Relaxed structures from a DFT study of the aqueous equilibrium [Bi(H3SiO4)(H2O)7]²⁺ + H3SiO4⁻ ⇌ [Bi(H3SiO4)2(H2O)3]⁺ + 4 H2O; ligand, in any protonation state: silicate

They can include metastable forms and fragments. Learned potentials proposed many of the starting structures.

A dissolved species with 12 outer waters (1 Bi, 40 H, 25 O and 2 Si atoms, charge +1, singlet), relaxed in B3LYP-D4 in a continuum of water:
68
pbc="F F F"
Bi 0.662 -0.26 0.652
O -1.24 0.364 -0.285
Si -2.191 -0.403 -1.342
O -2.952 -1.589 -0.489
O -3.325 0.537 -2.026
O -1.253 -1.024 -2.561
O 1.6 0.638 -1.11
Si 1.198 1.835 -2.094
O 0.693 3.14 -1.233
O 0.101 1.38 -3.235
O 2.516 2.317 -2.978
O 1.078 2.131 1.338
O 0.837 -2.077 -1.055
O -1.062 -2.49 1.31
O -0.881 0.051 2.941
H -3.616 -2.184 -0.934
H -3.032 1.335 -2.55
H -0.489 -1.55 -2.232
H -0.247 3.469 -1.217
H -0.301 0.489 -3.126
H 3.069 3.025 -2.613
H 0.97 2.651 0.505
H 2.06 2.106 1.525
H 0.821 -2.961 -0.608
H 1.761 -1.984 -1.411
H -1.382 -2.393 2.219
H -1.839 -2.321 0.73
H -0.878 0.996 3.21
H -1.813 -0.134 2.674
O 3.228 -0.916 0.924
H 3.452 -1.25 0.024
H 3.093 -1.719 1.498
O 0.798 -4.245 0.572
H 0.562 -5.163 0.374
H -0.014 -3.813 0.937
O 3.459 -1.809 -1.688
H 3.75 -1.111 -2.333
H 3.956 -2.61 -1.916
O -2.573 2.346 0.976
H -2.027 1.632 0.556
H -2.067 2.606 1.775
O -3.529 -0.231 2.07
H -3.468 -0.764 1.253
H -3.497 0.694 1.756
O 4.216 0.129 -3.44
H 3.669 0.935 -3.297
H 5.129 0.415 -3.284
O 2.533 -3.027 2.447
H 1.863 -2.623 3.05
H 2.006 -3.567 1.821
O -2.394 2.685 -3.344
H -1.488 2.338 -3.487
H -2.286 3.282 -2.569
O -1.828 4.023 -1.006
H -2.178 3.507 -0.23
H -1.938 4.961 -0.789
O 0.63 -1.912 4.115
H 0.975 -1.586 4.959
H 0.082 -1.173 3.755
O -0.824 2.799 3.135
H -0.013 2.754 2.575
H -0.665 3.471 3.814
O 3.688 1.695 1.68
H 4.05 1.752 2.577
H 3.654 0.731 1.469
O -4.722 -3.161 -1.728
H -4.524 -4.106 -1.631
H -5.622 -3.061 -1.378
